Simulation summary

Task: estimate the PBEsol + Kubo-Greenwood result for non-crystalline W54Si36C10 (melt-quenched, atoms at rest) (remark: the same calculation in r2SCAN missed its lab check on glasses; a learned potential made the glass).
Answer: residual resistivity 196 μΩ cm

Task: estimate the HISS result for a Ge vacancy near the interface of coherently strained Si0.5Ge0.5 on a Si(001) substrate (2.1 Å into the Si0.5Ge0.5 from interface 1, at a site bonded to 4 Si) (remark: one site in one model; a nearby site is lower; a lower state of another sort isn't counted; not converged with the cell's size; the same calculation in HSE06 missed its lab check).
Answer: effective correlation energy U (charge -1) 0.15 eV

Task: estimate the harmonic transition-state theory on RPBE//rev-vdW-DF2 result for hydrogen transfer from adsorbed Si3H8 to the Si-terminated TiSi(210) surface (b < c < a setting) to form adsorbed SiH3SiHSiH3 (remark: an adsorbate has partly split; it probably has a faster way to split).
Answer: log10 of the backward rate constant in s⁻¹ (300 °C, per site at unit coverages) 6.0

Q: What does DD-PBE0 on HSE06 geometries give for a pair made of a Si dopant on a Hf site and a Ti dopant on a Hf site in monoclinic hafnium dioxide (charge -1, spin 1/2, about C1 symmetry, nucleus: Si with 4 O at 1.65 to 1.73 Å and 1 Ti at 2.83 Å, part of the defect, 2.83 Å from the atom with the most spin)?
A: The net spin on the atom (in its Voronoi cell) is 0.001 electrons.

Q: What does HISS give for Se substituted for the threefold-coordinated N of a dangling bond backed by three Ga, near the Al2O3/Al0.25Ga0.75N(0001) interface (1.2 Å into the Al0.25Ga0.75N from interface 2, the N face, (000-1), of Al0.25Ga0.75N against Al2O3) (remark: one site in one model; not checked against measurements)?
A: The passivation reaction energy (negative if exothermic) exchanging atoms with trigonal Se and N2 molecules (Fermi level at mid-gap of Al0.25Ga0.75N) is -1.43 eV.

Task: estimate the LAK on r²SCAN geometries result for an O atom (bonded to 3 Ga; 3.48 Å from the defect) at an O vacancy with two H 3.4 and 5.8 Å away (charge +2; as one H on metal and a hydroxyl; the missing O was bonded to 2 Ga and 1 Zn; the metals nearest to the vacant site are Ga at 1.7 Å, Ga at 2.0 Å, Zn at 2.2 Å, Ga at 3.3 Å and Zn at 3.4 Å) in amorphous Ga-Zn oxide (Ga:Zn = 2:1) (remark: such values missed their lab check; a learned potential made the glass; includes a lasting rearrangement of the glass).
Answer: quadrupole coupling C_Q of ¹⁷O 4.70 MHz

Q: What does DFT-r2SCAN give for an O atom (neighbours Ga at 1.79 Å (which has 4 O), Ga at 1.96 Å (5 O), Zn at 1.97 Å (4 O)) in amorphous ternary oxide containing gallium and zinc in a mole ratio of 5 to 1 (defect-free, quenched sample 8) (remark: not checked against measurements; a learned potential made the glass)?
A: The initial-state O 1s binding-energy shift (relative to its element's mean in the defect-free film) is -0.41 eV.

Task: estimate the LAK on r²SCAN geometries result for a Ga atom (bonded to 4 O at 1.82 to 1.85 Å) in amorphous Ga-Zn oxide (Ga:Zn = 1:1) (defect-free, quenched sample 8) (remark: such values missed their lab check; a learned potential made the glass; the sign means little, as η is near 1).
Answer: quadrupole coupling C_Q of ⁷¹Ga -12.2 MHz

Task: estimate the r²SCAN molecular dynamics result for the recoil ejection of H from the surface of hydrogen-terminated Si0.5Ge0.5 (100)-(2×1) with singly capped dimer atoms, modified by adding 3.3 × 10¹⁴ cm⁻² of HF (kick along the outward normal to the H atom, which has 1 H-Ge bond to the surface and lies 1.79 Å below the highest atom, 1.22 nm² cell at 0 K, one trajectory after a recoil of 3.356 eV).
Answer: gain in potential energy (at 2.25 fs) 1.06 eV, gain in potential energy (at 5.28 fs) 2.36 eV, gain in potential energy (at 9.82 fs) 2.86 eV, gain in potential energy (at 16.24 fs) 3.07 eV and gain in potential energy (at 24.46 fs) 3.15 eV

Task: estimate the ωB97M-V//r²SCAN+rVV10 result for the etch step HBr(g) → Br (on 1 Y) + H (on 1 O) (HBr splitting its H-Br bond, starting over Y and O) on F-covered bixbyite Y2O3(111) with 9.3 F atoms per nm² (1.94 nm² cell) (remark: not checked against measurements; the surface has many forms, and lower ones may exist).
Answer: reaction energy (from the separated reactants to the product) -1.80 eV

Q: What does DFT-r2SCAN give for a pair made of a N dopant on an O site and a Zr dopant on a La site in hexagonal lanthanum(III) oxide (charge 0, on the O site with 4 La at 2.37 to 2.45 Å) (remark: such values missed their lab check)?
A: The initial-state O 1s binding-energy shift from the perfect crystal (mean over 3 atoms 2.2 Å from the defect's centre) is 0.43 eV, the initial-state O 1s binding-energy shift from the perfect crystal (mean over 3 atoms 3.9 Å from the defect's centre, the lower in value of 2 sorts there) is -0.12 eV, the initial-state O 1s binding-energy shift from the perfect crystal (mean over 3 atoms 3.9 Å from the defect's centre, the higher in value of 2 sorts there) is 0.00 eV and the initial-state O 1s binding-energy shift from the perfect crystal (one atom 4.0 Å from the defect's centre) is 0.04 eV.

Task: estimate the HSE06-D3(BJ)//r²SCAN+rVV10 with a ωB97M-V cluster correction result for the etch step (*O)3Si(CH3) + HF(g) + H2O(g) → (*O)3SiF + CH4(g) + H2O(g) (HF replacing CH3, with H2O as the proton's relay) on (101)-oriented α-cristobalite SiO2 with 4.9 single surface silanol groups per square nanometer (1.63 nm² cell) (remark: not checked against measurements).
Answer: co-adsorption energy of both molecules before reaction (negative if bound) -1.26 eV

Task: estimate the DFT-HSE06 result for Na on Zn's site next to a vacancy of Zn in zinc-blende ZnS [F-43m] (in its lowest form at each charge) (remark: the pair may not be bound; not checked against measurements).
Answer: transition level above the valence band top at a hydrostatic volume change of -1.5% (-1/-3) 1.885 eV, transition level above the valence band top at a hydrostatic volume change of +1.5% (-1/-3) 1.875 eV, transition level above the valence band top at -2% biaxial strain in the (001) plane in the most favourable orientation (-1/-3) 1.916 eV, transition level above the valence band top at +2% biaxial strain in the (001) plane in the most favourable orientation (-1/-3) 1.815 eV, transition level above the valence band top at -1% strain under uniaxial stress along [110] in the most favourable orientation (-1/-3) 1.883 eV and transition level above the valence band top at +1% strain under uniaxial stress along [110] in the most favourable orientation (-1/-3) 1.864 eV

Q: What does RPBE on r²SCAN geometries give for vacancy-mediated migration of Sb in trigonal Ni2Al3 [P-3m1] (starting from Sb on Ni's site and a vacancy of Ni, whose lowest pair has Sb moved to Al's site) (remark: not checked against measurements; an upper bound; activation energies built on it missed their lab check)?
A: The migration barrier (within the (001) plane) is 2.46 eV, the upper bound on the migration barrier (in all three dimensions) is 2.69 eV and the top of the highest hop in which the guest moves (above the lowest guest-vacancy pair) is 2.04 eV.

Task: estimate the HISS result for V_Si near the polar-face nitrided SiO2–4H-SiC interface (3.2 Å into the 4H-SiC from interface 1, the Si face, (0001), of 4H-SiC against nitrided SiO2) (remark: one site in one model; the defect moves or rebonds away from this site; a broken-symmetry spin state; the same calculation in HSE06 missed its lab check).
Answer: transition level above valence band of 4H-SiC (0/-2) 2.39 eV

Task: estimate the r²SCAN on HSE06 geometries result for a pair made of a W dopant on an In site and a Ga vacancy in monoclinic indium gallium zinc oxide [P2/m] (Ga and Zn ordered in rows, charge -1, spin 1/2, on the In site with 6 O at a mean 2.19 Å, about C1 symmetry, nucleus: Ga with 5 O at 1.85 to 2.15 Å, 3.67 Å from the atom with the most spin) (remark: sensitive to the k-mesh; the isotropic part lacks core polarization; in a test radical the isotropic part was over 25% off the all-electron value).
Answer: isotropic ⁶⁹Ga hyperfine coupling a 31.4 MHz and axial ⁶⁹Ga hyperfine coupling b (A∥ = a + 2b) 1.20 MHz

Q: What does r²SCAN+rVV10 on rev-vdW-DF2 geometries give for an ordered monolayer of the amine C12H27N (R-NH2 → RNH2*, R = dodecyl) on bare WC(0001), ending in W (3.9 molecules per nm², 2 per cell) (remark: this kind of calculation missed its lab check; such changes were mostly too negative)?
A: The change in work function on coating is -2.73 eV.

Task: estimate the r²SCAN molecular dynamics result for one impact of a neutral 15 eV Ar atom on TiN(100) surface without adsorbates (incident along the normal, aimed at a point 0.1 Å from the middle of the widest gap between the top atoms, on a line that passes 1.40 Å from N at the top and 1.58 Å from N at the top, slab at 0 K, depths below the host's highest atom, negative above it) (remark: one trajectory, not a mean).
Answer: depth of the projectile (at 1.3 fs) -3.84 Å, depth of the projectile (at 8.9 fs) -3.19 Å, depth of the projectile (at 16.6 fs) -2.54 Å, depth of the projectile (at 24.4 fs) -1.89 Å, depth of the projectile (at 33.4 fs) -1.26 Å and depth of the projectile (at 38.3 fs) -1.02 Å

Task: estimate the ωB97M-V//r²SCAN+rVV10 result for the ligand transfer F* + Sn(acac)2 → acac* + SnF(acac), which hands acac to a top Mg atom (originally bonded to 5 F) on MgF2(110) (1.58 nm² cell) (remark: r2SCAN+rVV10 missed its lab check on barriers; a lower path may exist; a more strongly bound state lies off this path; the saddle may be that of another motion).
Answer: overall barrier (largest rise from any state to a later one, desorption included) 1.26 eV

Q: What does optB88-vdW//rev-vdW-DF2 give for the CO* → C* + O* reaction on silicon-terminated NiSi2(111) precovered with 15.6 silicon atoms per nm² (1.15 nm² cell) (remark: the same calculation in rev-vdW-DF2 missed its lab check on clean surfaces' barriers; the barrier may be too high, as the path starts above the reactants' lowest state; the surface itself rearranges; it binds differently on the clean surface)?
A: The energy of the transition state less that on the clean surface, both relative to the gas is -0.50 eV.

Task: estimate the DFT-HSE06 result for the Ni interstitial in corundum (aluminium oxide) (net spin 2 μB at charge +2 and 1 μB at charge +1).
Answer: transition level above valence band (+2/+1) 4.48 eV and transition level below conduction band (+2/+1) 3.63 eV

Q: What does PBEsol ΔSCF on r²SCAN+rVV10 geometries give for a Pt atom (bonded to 4 C, and to 3 Rh of the surface) of intact adsorbed Pt(MeCp)Me3 on clean Rh(111) surface (coverage 1.01 per nm²) (remark: not checked against measurements; partly dissociated, with a bond stretched by over 18%; less sure for a transition metal in a compound)?
A: The core-level Pt 4f7/2 binding-energy shift (relative to Pt bonded to 8 C in gaseous Pt(MeCp)Me3, after adding the adsorbate-free surface's work function) is -1.17 eV.

Q: What does transition-state theory on r²SCAN+rVV10 give for the reaction Si-C + CH3OH → Si-OCH3 + H-C of one molecule with one Si-C bond in amorphous organosilica (SiCOH) with a quarter of its siloxane linkages replaced by Si-CH2-Si (represented by Si32C16O48H32) (at one 1.86 Å bond picked as typical, with the attacked Si bonded to 2 O and 2 C, and the leaving C to 2 H and 2 Si at angles of 108°, 110° and 118° to the bond) (remark: not checked against measurements; the glass is a bond-switching model; no tunnelling or back reaction)?
A: The log10 of the prefactor in s⁻¹ (including the zero-point term, 25 °C) is 13.2, the log10 of the rate constant in s⁻¹ (once the molecule is beside the bond, 400 °C) is -5.6, the log10 of the rate per bond in s⁻¹ (in equilibrium with the gas at 1 bar, 400 °C) is -8.6, the log10 of the prefactor in s⁻¹ (including the zero-point term, 400 °C) is 12.0, the log10 of the rate constant in s⁻¹ (once the molecule is beside the bond, 900 °C) is 1.6 and the log10 of the rate per bond in s⁻¹ (in equilibrium with the gas at 1 bar, 900 °C) is -2.9.

Q: What does CCSD(T)//ωB97X-D3(BJ) give for the gas-phase dissociative ionization e⁻ + BMe2(OPh) → BMe2 + OPh⁺ + 2 e⁻ (remark: not checked against measurements)?
A: The thermochemical threshold energy at 0 K is 13.67 eV.